Calculated properties

Within DFT (LDA), TiCuAl4 [P4/nmm] is found to have a computed band gap of 0.00 eV. A sheet of InGaSSe [R3m] (1 layer) was studied in HSE06@PBE (remark: doubtful), where its ionization potential equals 6.87 eV. Within DFT-PBEsol, the neutral F interstitial (F(i)) in ordered HfGe0.5Si0.5O4 [I-4] (supercell of 24 atoms) is found to have a largest shift of a host atom of 0.611 Å. Within BLYP, MgAg(11-20) [R-3m] (t_film = 6.0 Å) is found to have a computed band gap of 0.00 eV. In the lab, bulk MgAg (Pm-3m) shows a band gap of 0 eV (metallic, no gap). Within MACE-MPA-0 (machine-learned potential), NbSnSeS3 [Pm] (remark: doubtful: it includes the strain energy of another functional's geometry) is found to have an energy of mixing from NbSnS4 and NbSnSe4 in the P2/m structure of -9.754 meV/atom. Within AM05, a sheet of WMoTe4 is found to have an electron affinity of 3.68 eV. BiSi2NbO8(100) [I-4m2] (t_film = 3.4 Å) was studied in DFT-r2SCAN, where its computed band gap equals 1.48 eV. TiMoS2Te2 [P-6m2] was studied in DFT (LDA) (remark: doubtful), where its density of states within about 0.4 eV of the Fermi level equals 0.578 states/eV per atom. Within DFT-PBE, Sc2AlN3(100) [C2/m] (t_film = 4.6 Å) is found to have a work function of 3.36 eV. Within GLLB-SC, ordered Ba0.5Sr0.5TiO3 [Fm-3m] is found to have a computed band gap of 3.84 eV. In the lab, Ba0.5Sr0.5TiO3 (alloy, Pm-3m) shows an optical gap of 3.05 eV (film, spin-coated at 5500 rpm on Si(100), annealed 850 C, reflectance Tauc plot). A nanosheet of aluminum nitride [P-6m2] (1L nanosheet) was studied in rVV10, where its electron affinity equals 2.67 eV. Experimentally, AlN (wurtzite, P63mc) has an electron affinity of 1.9 eV (298 K). Within DFT-PBE, a nanosheet of zirconium nitride chloride is found to have an ionization potential of 6.82 eV. ordered PtGe0.5Si0.5 [Pmc21] was studied in DFT-PBEsol, where its volume equals 15.6 Å³ per atom. Fe2Mn(0001) [P-3m1] (t_film = 17.9 Å) was studied in DFT-PBE (remark: not the ground state; doubtful), where its net moment equals 0.43 μB per atom. Within MEAM (force field), MoPt2(001) [Immm] (t_film = 12.5 Å) is found to have a surface energy of 2.66 J/m². Pb substituting for In (next to 3 P and 1 Sb) in In4Al4P4Sb3As [R3m] (1 in 8) was studied in DFT-r2SCAN (remark: doubtful: it includes the strain energy of another functional's geometry), where its substitution energy equals 1.49 eV. Within DFT-PBE, La on the Hf site (La(Hf)) in HfNbO4 [P-4m2] (1 out of 4) is found to have a density of states within about 0.4 eV of the Fermi level of 0.225 states/eV per atom. Within DFT-PBE, the (100) surface of θ-Al2O3 [C2/m] (11.6 Å film) is found to have a surface energy of 0.61 J/m². Experimentally, Al2O3 (phase not stated) has a mean surface energy of 0.905 J/m² (polycrystal). Within DFT-PBE, ordered InP0.5As0.5(11-20) [P3m1] (t_film = 8.6 Å) is found to have a computed band gap of 1.19 eV. Within DFT-PBEsol, ordered W1.5Mo1.5BP [Amm2] is found to have a lattice constant a of 3.068 Å, a lattice constant b of 9.756 Å, a lattice constant c of 8.440 Å, a density of 12.13 g/cm³, a mean distance to the nearest neighbour of 2.256 Å and a mean distance from Mo to its 4 nearest neighbours of 2.321 Å. Ba2PtH6(110) [Cmce] (t_film = 8.2 Å) was studied in AM05, where its ionization potential equals 3.49 eV. Within DFT-PBEsol, Ga on the Al site (Ga(Al)) (site 2 of 2) in ordered In0.5Al0.5As [R3m] (1 out of 8) is found to have a lattice constant a of 4.160 Å, a lattice constant c of 40.80 Å, a mean distance from the doped site to its 4 nearest neighbours of 2.504 Å and a change in volume per atom of -0.052 %. Within PET-OMat-S (machine-learned potential), TiVO4 [I-4m2] is found to have a volume of 11.6 Å³ per atom. Within PBE+D3(BJ), P on the Te site (P(Te)) (site 1 of 4) in MoTe4Br [P-1] (1 out of 16) is found to have a computed widest gap near the Fermi level of 0.518 eV and a computed gap between filled and empty levels of 0.000 eV. BiSb3Se3Te3 [Cm] was studied in HSEsol (remark: doubtful: the step to a band edge, which was taken from another method's bands, may not hold here), where its computed band gap equals 0.16 eV. The (100) surface of Ni2InSb [Pmn21] (3.8 Å film) was studied in AM05, where its work function equals 4.10 eV. Ge on the Al site (Ge(Al)) in AlBNP [P3m1] (1 out of 9) was studied in DFT-PBEsol, where its lattice constant a equals 3.162 Å, its lattice constant c equals 5.314 Å, its mean distance from the doped site to its 3 nearest neighbours equals 1.970 Å and its change in volume per atom equals 0.602 %. Within PET-OMat-S (machine-learned potential), SiC3 [Cc] is found to have an energy of formation of 0.64 eV per atom. ordered Zr0.5Ti0.5O2(001) [P2/c] (t_film = 7.7 Å) was studied in DFT (LDA), where its ionization potential equals 6.51 eV. stannic oxide(0001) [P3121] (t_film = 10.4 Å) was studied in DFT-PBE, where its electron affinity equals 5.73 eV. Experiment gives SnO2 (P42/mnm) an electron affinity of 4.8 eV. Within DFT (LDA), the neutral Br vacancy (V(Br)) (4-fold site) in Sc2PBr3 [P4/mmm] (supercell of 24 atoms) (remark: doubtful) is found to have a density of states within about 0.4 eV of the Fermi level of 0.454 states/eV per atom. Within vdW-DF2, Ti2PBr(11-20) [P-6m2] (t_film = 5.1 Å) is found to have a density of states within about 0.2 eV of the Fermi level of 0.933 states/eV per atom.